First-principles data

- scheelite-type BaMoO4, carriers: electrons: a model fitted to full electron-phonon transport (PBEsol, on bands fitted to HSE06's) (remark: not converged) best power factor with electrons, as a mean over directions, by a model fitted to full matrix elements 2.9 μW/(cm K²)